DFT results

Si: the Si(001) surface with 2 Ge and 3 H added, structure ab777f was studied in PBEsol, where its energy change from the start equals -0.04 eV.